| compound | space group | method | remark | result |
|---|---|---|---|---|
| Rb2CdF2Br2 | No. 139 | SevenNet-0 (machine-learned potential) | without LO-TO splitting | top zone-centre optical mode 252 cm-1 |
| ScGe2NbO8 | No. 119 | WC | - | calculated minimum direct energy gap 3.310 eV |